Simulation summary

amorphous HfO2 with 6.7 OH per nm², reaction O-H* + HfCl4 → O-HfCl3* + HCl at a full inhibitor layer of p-toluidine (bound by toluidine + OH* → C7H8N* + H2O; 4.2 per nm²), 1.19 nm² cell by HSE06-D3(BJ)//r2SCAN+rVV10 (remark: not checked against measurements; one patch of a glass that a learned potential made; other bonds change too) => reaction energy from the separated reactants to the adsorbed products -0.02 eV, reaction energy including product desorption, relative to the separated reactants 0.39 eV
amorphous SiO2 with 4.1 OH per nm², MoCl5 adsorbed on a full inhibitor layer of phenol (bound by phenol + OH* → C6H5O* + H2O; 4.1 per nm²), 1.45 nm² cell by rev-vdW-DF2//r2SCAN+rVV10 (remark: not checked against measurements; one patch of a glass that a learned potential made; the slab has a lower form) => E_ads of the molecule (negative = bound) -0.61 eV
bare ruthenium(0001), HfCl4 adsorbed on a full inhibitor layer of methanesulfonic acid (bound by MeSO3H → CH3SO3* + ½ H2; 5.7 per nm²), in-plane cell area 1.57 nm², pressure of the gas 10 Pa by transition-state theory on rev-vdW-DF2//r2SCAN+rVV10 (remark: not checked against measurements; with estimated vibrations) => log10(θ) at adsorption-desorption equilibrium for the intact molecule, 250 °C, reactions ignored -0.5
bare copper(111), reaction [C4H9S]* + Ta(NtBu)(NMe2)3 → NMe2* + [C4H9S]Ta(NtBu)(NMe2)2 (Ta(NtBu)(NMe2)3 = (tert-butylimido)tris(dimethylamido)tantalum) at a full inhibitor layer of butanethiol (bound by BuSH → C4H9S* + ½ H2; 6.1 per nm²), in-plane cell area 1.48 nm², pressure of the gas 10 Pa by transition-state theory on optB88-vdW//r2SCAN+rVV10 (remark: not checked against measurements; a surface atom is drawn up, over an unknown barrier; an inhibitor lifts off the surface, over an unknown barrier; from a constrained structure, not a true saddle; the final products' energy is unknown; with estimated vibrations) => log10 of the net rate per site in s⁻¹ at 150 °C, for this reaction in the absence of competing ones -28.5, log10 of the net rate per site in s⁻¹ at 250 °C, for this reaction in the absence of competing ones -24.1, log10 of the net rate per site in s⁻¹ at 350 °C, for this reaction in the absence of competing ones -21.1